DFT results

Fe13Pt3 [#123]; DFT (PBEsol); magnetic moment: 2.26 μB per atom